Within HSE, CaBr2·H2O [Imm2, no. 44] is found to have a calculated min. direct gap of 5.63 eV.

Hg3SO4 [P21/m, no. 11] was studied in r2SCAN+rVV10, where its E_f equals -0.90 eV atom⁻¹.